MgLu$_2$TiO$_6$ (P2$_1$/c) was studied in SevenNet-l3i5 (machine-learned potential), where its B$_0$ equals 166 GPa.
Within DFT-HSE06, Ba$_2$CaLaTe$_4$ (P2/m) is found to have a B$_0$ of 39 GPa.
Within DFT-PBEsol, CsIBr (Cm) is found to have a B$_0$ of 8 GPa.
Within B3LYP, GaAl3P3Sb (R3m) is found to have a B$_0$ of 72 GPa.
Within DFT-PBEsol, Sr$_2$Ca$_2$SiGe (Imma) is found to have a B$_0$ of 34 GPa.
Hf$_6$Re$_2$WPt$_3$ (Cmmm) was studied in DFT-r2SCAN, where its B$_0$ equals 202 GPa.
CsAg$_2$Cl$_3$ (Cmcm) was studied in SevenNet-l3i5 (machine-learned potential), where its B$_0$ equals 8 GPa.
ordered PdSe$_{1.25}$S$_{0.75}$ (R3) was studied in MACE-MPA-0 (machine-learned potential), where its B$_0$ equals 70 GPa.
Ba$_2$Ag$_2$Sn (C2/c) was studied in PET-MAD-S 1.6 (machine-learned potential), where its B$_0$ equals 36 GPa.
Within Stillinger-Weber (force field), CdHg$_4$Se$_2$Te$_3$ (I-4m2) is found to have a B$_0$ of 46 GPa.
Within PET-OMAD-S (machine-learned potential), ScInAl$_4$N$_6$ (Cm) is found to have a B$_0$ of 173 GPa.
SrCa2Te3 (Immm) was studied in vdW-DF3-opt2, where its B$_0$ equals 39 GPa.
Sr$_2$UCoO$_6$ (Fm-3m) was studied in MACE-MPA-0 (machine-learned potential), where its B$_0$ equals 107 GPa.
CdHgZn$_3$Se$_5$ (Imm2) was studied in Stillinger-Weber (force field), where its B$_0$ equals 60 GPa.
Within PET-OMat-S (machine-learned potential), Ti$_2$V$_2$C$_3$ (C2/m) is found to have a B$_0$ of 204 GPa.
Within PET-OMat-S (machine-learned potential), Mg$_2$Ni$_{10}$As$_3$P (C2) is found to have a B$_0$ of 137 GPa.